LAK on r2SCAN geometries run on InGaZnO4 in a low-density amorphous state at 5.24 g/cm³, O atom (neighbours Ga at 1.93 Å (which has 4 O), Zn at 1.97 Å (4 O), Zn at 2.01 Å (4 O), In at 2.33 Å (4 O); 3.27 Å from the defect) at an O vacancy holding one H (charge 0; as H on metal; the missing O was bonded to 1 In, 1 Ga and 1 Zn; nearest metals Ga at 1.9 Å, Zn at 2.3 Å, In at 2.3 Å, Zn at 2.7 Å and In at 3.2 Å) (remark: a learned potential made the glass; it may ionize in a larger cell; this form is never the stable one in HSE06) finished: integrated s spin density within the atom's PAW sphere = 0.013 electrons, p-projected spin density integrated over the atomic PAW sphere = 0.067 electrons